Relaxed structures from a DFT study of these cases:
- B on Si's site in MoSi2 (I4/mmm)
- off-center B on Mo's site in MoSi2 (I4/mmm)
- interstitial B in MoSi2 (I4/mmm)
- interstitial B next to a vacancy of Mo in MoSi2 (I4/mmm)

They can include metastable forms and reference structures, such as a clean host or a free molecule. Learned potentials proposed many of the starting structures, and made any amorphous part.

A periodic cell (BMo74Si150), relaxed in r2SCAN:
225
Lattice="-16.0086 0 0 0 16.0086 0 -8.0043 8.0043 -11.7282" pbc="T T T"
Mo -20.786 8.004 -11.72
Mo -17.612 8.004 -11.725
Mo -23.998 11.213 -11.723
Mo -20.802 11.211 -11.726
Mo -17.604 11.207 -11.727
Mo -14.409 11.209 -11.726
Mo -20.808 14.411 -11.727
Mo -17.609 14.409 -11.726
Mo -20.808 17.606 -11.727
Mo -17.609 17.608 -11.726
Mo -23.998 20.804 -11.723
Mo -20.802 20.806 -11.726
Mo -17.604 20.81 -11.727
Mo -14.409 20.808 -11.726
Si -22.438 9.558 -10.463
Si -9.546 9.554 -10.461
Si -22.438 22.459 -10.463
Si -9.546 22.463 -10.461
Si -19.203 9.615 -10.431
Si -16.007 9.607 -10.439
Si -12.799 9.611 -10.438
Si -22.388 12.813 -10.431
Si -19.208 12.807 -10.439
Si -16.01 12.811 -10.438
Si -12.818 12.822 -10.435
Si -9.611 12.814 -10.432
Si -22.406 16.009 -10.441
Si -19.207 16.009 -10.439
Si -16.01 16.009 -10.437
Si -12.808 16.009 -10.44
Si -9.604 16.009 -10.442
Si -22.388 19.204 -10.431
Si -19.208 19.21 -10.439
Si -16.01 19.206 -10.438
Si -12.818 19.195 -10.435
Si -9.611 19.203 -10.432
Si -19.203 22.402 -10.431
Si -16.007 22.41 -10.439
Si -12.799 22.406 -10.438
Si -20.795 8.004 -9.106
Si -17.607 8.004 -9.104
Si -14.406 8.004 -9.107
Si -11.209 8.004 -9.123
Si -7.989 8.004 -9.108
Si -20.82 11.19 -9.113
Si -17.606 11.209 -9.104
Si -14.406 11.208 -9.106
Si -11.191 11.195 -9.117
Si -7.997 11.21 -9.11
Si -20.806 14.409 -9.106
Si -17.609 14.408 -9.104
Si -14.409 14.411 -9.103
Si -11.205 14.409 -9.106
Si -8.002 14.406 -9.106
Si -20.806 17.608 -9.106
Si -17.609 17.609 -9.104
Si -14.409 17.606 -9.103
Si -11.205 17.608 -9.106
Si -8.002 17.611 -9.106
Si -20.82 20.827 -9.113
Si -17.606 20.808 -9.104
Si -14.406 20.809 -9.106
Si -11.191 20.823 -9.117
Si -7.997 20.807 -9.11
Mo -19.204 6.401 -7.814
Mo -16.004 6.403 -7.819
Mo -12.801 6.405 -7.825
Mo -9.601 6.409 -7.834
Mo -6.401 6.408 -7.823
Mo -19.204 9.607 -7.814
Mo -16.004 9.606 -7.819
Mo -12.801 9.604 -7.825
Mo -9.601 9.6 -7.834
Mo -6.401 9.601 -7.823
Mo -19.211 12.807 -7.817
Mo -16.006 12.81 -7.815
Mo -12.802 12.805 -7.822
Mo -9.604 12.804 -7.82
Mo -6.402 12.805 -7.817
Mo -19.209 16.009 -7.809
Mo -16.01 16.009 -7.804
Mo -12.806 16.009 -7.816
Mo -9.604 16.009 -7.82
Mo -6.403 16.009 -7.819
Mo -19.211 19.211 -7.817
Mo -16.006 19.208 -7.815
Mo -12.802 19.212 -7.822
Mo -9.604 19.213 -7.82
Mo -6.402 19.212 -7.817
Si -17.607 4.804 -6.531
Si -14.403 4.802 -6.533
Si -11.202 4.807 -6.536
Si -8.006 4.807 -6.535
Si -4.8 4.805 -6.533
Si -17.605 8.004 -6.53
Si -14.403 8.004 -6.533
Si -11.207 8.004 -6.534
Si -8.003 8.004 -6.541
Si -4.794 8.004 -6.529
Si -17.607 11.205 -6.531
Si -14.403 11.206 -6.533
Si -11.202 11.201 -6.536
Si -8.006 11.202 -6.535
Si -4.8 11.204 -6.533
Si -17.61 14.4 -6.525
Si -14.397 14.402 -6.53
Si -11.201 14.405 -6.534
Si -8.007 14.405 -6.534
Si -4.812 14.4 -6.538
Si -17.61 17.617 -6.525
Si -14.397 17.615 -6.53
Si -11.201 17.613 -6.534
Si -8.007 17.612 -6.534
Si -4.812 17.618 -6.538
Si -19.209 6.404 -5.197
Si -16.004 6.404 -5.199
Si -12.802 6.405 -5.2
Si -9.606 6.404 -5.201
Si -6.403 6.406 -5.201
Si -19.209 9.605 -5.197
Si -16.004 9.605 -5.199
Si -12.802 9.604 -5.2
Si -9.606 9.604 -5.201
Si -6.403 9.603 -5.201
Si -19.208 12.811 -5.2
Si -16.01 12.817 -5.196
Si -12.792 12.797 -5.202
Si -9.606 12.801 -5.199
Si -6.421 12.788 -5.206
Si -19.232 16.009 -5.217
Si -15.995 16.009 -5.196
Si -12.787 16.009 -5.203
Si -9.605 16.009 -5.199
Si -6.422 16.009 -5.209
Si -19.208 19.206 -5.2
Si -16.01 19.2 -5.196
Si -12.792 19.22 -5.202
Si -9.606 19.216 -5.199
Si -6.421 19.229 -5.206
Mo -17.608 4.797 -3.911
Mo -14.401 4.803 -3.913
Mo -11.205 4.804 -3.909
Mo -8.006 4.808 -3.912
Mo -4.804 4.804 -3.91
Mo -17.606 8.004 -3.909
Mo -14.404 8.004 -3.911
Mo -11.203 8.004 -3.913
Mo -8.005 8.004 -3.917
Mo -4.802 8.004 -3.911
Mo -17.608 11.212 -3.911
Mo -14.401 11.205 -3.913
Mo -11.205 11.205 -3.909
Mo -8.006 11.201 -3.912
Mo -4.804 11.205 -3.91
Mo -17.619 14.421 -3.887
Mo -14.392 14.405 -3.91
Mo -11.202 14.405 -3.912
Mo -8.005 14.404 -3.911
Mo -4.824 14.394 -3.921
Mo -17.619 17.596 -3.887
Mo -14.392 17.612 -3.91
Mo -11.202 17.612 -3.912
Mo -8.005 17.613 -3.911
Mo -4.824 17.623 -3.921
Si -3.498 16.009 -2.667
Si -15.984 3.228 -2.627
Si -12.81 3.191 -2.613
Si -9.605 3.208 -2.622
Si -6.416 3.215 -2.623
Si -3.213 3.217 -2.63
Si -16.001 6.405 -2.626
Si -12.801 6.405 -2.623
Si -9.606 6.406 -2.622
Si -6.406 6.407 -2.623
Si -3.204 6.408 -2.625
Si -16.001 9.603 -2.626
Si -12.801 9.604 -2.623
Si -9.606 9.602 -2.622
Si -6.406 9.602 -2.623
Si -3.204 9.6 -2.625
Si -15.984 12.781 -2.627
Si -12.81 12.817 -2.613
Si -9.605 12.801 -2.622
Si -6.416 12.794 -2.623
Si -3.213 12.791 -2.63
Si -15.77 16.009 -2.615
Si -12.764 16.009 -2.614
Si -9.605 16.009 -2.622
Si -6.442 16.009 -2.623
B -1.645 16.009 -2.037
Si -11.197 1.613 -1.287
Si -8.01 1.608 -1.284
Si -4.831 1.638 -1.281
Si -14.386 4.807 -1.291
Si -11.204 4.803 -1.283
Si -8.007 4.809 -1.285
Si -4.807 4.812 -1.285
Si -1.606 4.828 -1.292
Si -14.4 8.004 -1.287
Si -11.203 8.004 -1.287
Si -8.007 8.004 -1.287
Si -4.805 8.004 -1.286
Si -1.598 8.004 -1.288
Si -14.386 11.202 -1.291
Si -11.204 11.205 -1.283
Si -8.007 11.2 -1.285
Si -4.807 11.196 -1.285
Si -1.606 11.18 -1.292
Si -11.197 14.396 -1.287
Si -8.01 14.4 -1.284
Si -4.831 14.371 -1.281
Si -14.405 1.57 -1.236
Si -1.583 1.813 -1.217
Si -1.583 14.195 -1.217
Si -14.405 14.438 -1.236
Mo -6.382 0 -0.002
Mo -3.214 3.217 -0.004
Mo -16.005 6.389 -0.001
Mo -6.405 6.406 0.001
Mo -3.2 6.406 0
Mo -16.005 9.619 -0.001
Mo -6.405 9.603 0.001
Mo -3.2 9.603 0
Mo -3.214 12.792 -0.004
Mo -3.174 16.009 -0.047
